Simulation summary

oxidative addition (OA) saddle point of the gas-phase reaction Mo(C6H6)(CO)2 + SiH2Cl2 → Mo(SiH2Cl)(C6H6)Cl(CO)2, singlet path | ωB97X-D3(BJ) | magnitude of ν_imag: 99 cm-1 | Hirshfeld fragment charge (first reactant): 0.13 e
transition state of the gas-phase oxygen transfer NbHCp2 + N2O → NbH(O)Cp2 + N2, singlet path | ωB97X-D3(BJ) | magnitude of ν_imag: 725 cm-1 | Nb–N bond length for the shorter additional bond between the two reactants: 2.26 angstrom | Nb–N Mayer bond order (shorter extra bond linking the reactants): 0.48 | niobium–nitrogen interatomic distance (longer additional reactant–reactant bond): 2.63 angstrom | Mayer BO (Nb-N, longer additional reactant–reactant bond): 0.17 | Hirshfeld fragment charge (first reactant): 0.66 e